Simulation summary

When a zinc-for-gallium substitution (Zn_Ga) in monoclinic GaIn2P3 in P2_1 (site fraction 1/4) is calculated with HSE, the calculated largest gap near EF is 1.573 eV and the calculated energy gap between occupied and unoccupied states is 0.000 eV.